- Mn4Co11Ge5 (R-3m): r2SCAN meta-GGA formation energy -0.23 eV per atom